Computed values

Calculations on Cu3Au-type PdAu3 with PBE yield a calculated density of 16.60 g/cm^3, a mean NN distance of 2.911 angstrom, a lattice constant a of 4.116 angstrom, an average distance d_avg from Pd to the 12 nearest atoms of 2.911 angstrom and an average distance d_avg from Au to the 12 nearest atoms of 2.911 angstrom.
Calculations on Ca12BiP2Sb3O3 [Fmm2, #42] with PBEsol yield a calculated density of 3.865 g/cm^3, a mean NN distance of 2.595 angstrom, a lattice constant a of 6.468 angstrom, a unit-cell parameter b of 19.36 angstrom, a c of 15.99 angstrom and an average distance d_avg from Bi to the 9 nearest atoms of 3.256 angstrom.
With PBEsol, we obtain for Cd3Mg2ZnTe6 [P31m, #157] a calculated density of 5.130 g/cm^3, a mean NN distance of 2.731 angstrom, a lattice constant a of 7.843 angstrom, a c of 7.394 angstrom, an average distance d_avg from Zn to the 4 nearest atoms of 2.642 angstrom and an average distance d_avg from Mg to the 4 nearest atoms of 2.801 angstrom.
Calculations on MgAlInS4 [Imma, #74] with PBE yield a calculated density of 3.311 g/cm^3, a mean NN distance of 2.480 angstrom, a lattice constant a of 7.380 angstrom, a unit-cell parameter b of 7.529 angstrom, a c of 10.63 angstrom and an average distance d_avg from In to the 6 nearest atoms of 2.621 angstrom.
Calculations on Cs2PbGeBr6 [Fm-3m, #225] with PBEsol yield a calculated density of 4.677 g/cm^3, a mean NN distance of 3.007 angstrom, a lattice constant a of 11.33 angstrom and an average distance d_avg from Br to the 2 nearest atoms of 2.833 angstrom.
Calculations on Pb2Bi2Fe2ZrTiO12 [C2] with r²SCAN (remark: not the ground state) yield a calculated density of 7.683 g/cm^3, a mean NN distance of 1.996 angstrom, a lattice constant a of 7.744 angstrom, a unit-cell parameter b of 9.218 angstrom, a c of 7.721 angstrom and an angle β between the conventional lattice vectors a and c of 90.37 degrees.
Calculations on ordered Si2.5Ge0.5N4 [R-3m, #166] with PBEsol yield a calculated density of 4.465 g/cm^3, a mean NN distance of 1.822 angstrom, a lattice constant a of 5.542 angstrom, a c of 13.64 angstrom, an average distance d_avg from Ge to the 4 nearest atoms of 1.957 angstrom and an average distance d_avg from Si to the 4 nearest atoms of 1.849 angstrom.
With PBEsol, we obtain for Si2GeC [P-4m2, #115] a calculated density of 3.927 g/cm^3, a mean NN distance of 2.060 angstrom, an average distance d_avg from C to the 4 nearest atoms of 1.975 angstrom and an average distance d_avg from Ge to the 4 nearest atoms of 2.313 angstrom.
With r²SCAN, we obtain for Tl3AsSeS2 [Cm, #8] a calculated density of 6.901 g/cm^3, a mean NN distance of 2.610 angstrom, a lattice constant a of 7.220 angstrom, a c of 6.076 angstrom, an angle β between the conventional lattice vectors a and c of 117.4 degrees and a ⟨dNN⟩ for Se of 2.420 angstrom.
Calculations on ordered Si1.5Ge1.5N4 [C2, #5] with PBEsol yield a calculated density of 4.711 g/cm^3, a mean NN distance of 1.763 angstrom, a lattice constant a of 9.366 angstrom, a unit-cell parameter b of 6.640 angstrom, a c of 6.576 angstrom and an angle β between the conventional lattice vectors a and c of 134.4 degrees.
With PBE, we obtain for LaY3Al4O12 [Im-3m, #229] a calculated density of 5.606 g/cm^3, a mean NN distance of 2.022 angstrom, a lattice constant a of 7.477 angstrom, an average distance d_avg from La to the 12 nearest atoms of 2.669 angstrom and an average distance d_avg from Y to the 12 nearest atoms of 2.635 angstrom.
Calculations on ordered BaSe0.75S1.25 [P1, #1] with LDA yield a calculated density of 4.576 g/cm^3, a mean NN distance of 2.524 angstrom, a lattice constant a of 4.702 angstrom, a unit-cell parameter b of 8.994 angstrom, a c of 9.150 angstrom and a ⟨dNN⟩ for Se of 2.277 angstrom.
With r²SCAN, we obtain for ordered In0.125Ga0.625Al0.25P0.75Sb0.25 [Fmm2, #42] a calculated density of 4.293 g/cm^3, a mean NN distance of 2.426 angstrom, a lattice constant a of 8.040 angstrom, a unit-cell parameter b of 8.042 angstrom, a c of 22.66 angstrom and an average distance d_avg from Ga to the 4 nearest atoms of 2.473 angstrom.
With PBEsol, we obtain for ordered PdSeTe0.5S0.5 [P21, #4] a calculated density of 6.398 g/cm^3, a mean NN distance of 2.368 angstrom, a lattice constant a of 5.653 angstrom, a c of 5.856 angstrom, an angle β between the conventional lattice vectors a and c of 90.15 degrees and an average distance d_avg from S to the 3 nearest atoms of 2.306 angstrom.
Calculations on Ti4TaMo2Al9 [Pmmm, #47] with LDA yield a calculated density of 5.535 g/cm^3, a mean NN distance of 2.732 angstrom, a lattice constant a of 5.495 angstrom, a unit-cell parameter b of 5.500 angstrom, a c of 8.011 angstrom and an average distance d_avg from Mo to the 12 nearest atoms of 2.772 angstrom.
With PBEsol, we obtain for ordered Pt3Si0.5Ge1.5 [C2/m, #12] a calculated density of 15.01 g/cm^3, a mean NN distance of 2.549 angstrom, a lattice constant a of 12.24 angstrom, a unit-cell parameter b of 3.348 angstrom, a c of 7.645 angstrom and an angle β between the conventional lattice vectors a and c of 90.25 degrees.